We ran r²SCAN+SOC on a neutral Ag-site vacancy in GaAg$_2$Ba$_4$ (#166) (28-atom cell, from the pure elements) (remark: doubtful: it includes the strain energy of another functional's geometry) and found that its defect formation enthalpy ΔH$_f$ is 0.62 eV.
We ran rMS-RPBEl on Cd$_2$MgTe$_3$ (#9) and found that its calculated electronic band gap is 1.57 eV.
We ran LDA on Y4Ir7Ge6 (Im-3m) and found that its electronic DOS in a window of about ±0.4 eV centered on the Fermi energy is 0.384 states/eV per atom.
When Zn substituting for Co (next to 2 Co, 6 Ni and 4 Pt) in Co3Pt2Ni3 (P-4m2) (1 in 12) is calculated with SevenNet-l3i5 (machine-learned potential), the ΔE$_{sub}$ is -0.51 eV.